Simulation summary

With DFT (PBEsol), we obtain for Hg2BeS2Se (I-4m2) a cell volume per atom of 22.1 A^3/atom.
With DFT-LDA, we obtain for Ca2TiSnO6 (Fm-3m) (remark: doubtful) a me* of 2.10 m_0.
With DFT (PBE), we obtain for Hf2Au (I4/mmm) (+4.5% biaxial strain in the (001) plane) an electronic density of states near the Fermi level (within about 0.2 eV) of 0.625 states/eV per atom, an average Fermi velocity of 3.462 10⁵ m/s, an E_strained − E_unstrained of 34.86 meV atom⁻¹ and an average in-plane stress (tensile positive) of 5.588 GPa.
With SevenNet-0 (machine-learned potential), we obtain for RuCoPtCu (P4mm) a min. optical phonon freq. at Γ (imag. as negative) of 74.64 cm-1.